(010)-oriented perovskite LaPdO3 surface, outermost layer O, subsurface Pd by r2SCAN => work function 5.84 eV